Compound, System, Method, Remark, Result
α-cristobalite SiO2(101) with 4.9 single silanols per nm², "reaction O-H* + Si2Cl6 + NH3 → O-Si(SiCl3)Cl2* + NH3·HCl (first ligand exchange; SiCl3 = trichlorosilyl), 1.63 nm² cell", HSE06-D3(BJ)//r2SCAN+rVV10, not checked against measurements, co-adsorption energy of both molecules before reaction (negative if bound) -1.50 eV
H2 adsorbed on Si-terminated MnP-structured RhSi(011) (b < a < c) precovered with 8.8 Cl nm⁻², in-plane cell area 1.58 nm², optB88-vdW//rev-vdW-DF2, the same calculation in rev-vdW-DF2 missed its lab check on clean surfaces, adsorption energy (negative if bound) -0.09 eV
corundum (aluminium oxide), "nickel interstitial (Ni(i)), charge +1, spin 1/2, about Ci symmetry, nucleus: Ni with 6 O at 2.01 to 2.13 Å and 2 Al at 2.18 Å, part of the defect and with the most spin", HSE06, not checked against measurements, quadrupole coupling eQVzz/h of ⁶¹Ni -84.6 MHz; field-gradient asymmetry η 0.25
"polar orthorhombic (Pca21) Hf0.5Zr0.5O2 with La on 6.25% of the cation sites, compensating vacancies on 1.56% of the O sites and uncompensated vacancies on 3.12% of the O sites", "stress-free, one quasi-random Hf15Zr15La2O61 cell, uniform polarization reversal with oxygen crossing the cation planes, through Pbcm", r²SCAN, the same calculation in r2SCAN+rVV10 missed its lab check; real films switch at far lower fields, intrinsic coercive field from the path's steepest slope (forward) 16.9 MV/cm; intrinsic coercive field from the path's steepest slope (backward) 15.3 MV/cm